First-principles data

[r²SCAN] (1 0 0) TiVO4 surface [P-421m], 9.1 Å thick layer: largest local magnetic moment (spin contribution) = 1.167 μB
[PBE] Ta3Ga2 [P4/mbm]: density of states within about 0.4 eV of the Fermi energy = 0.358 states/eV per atom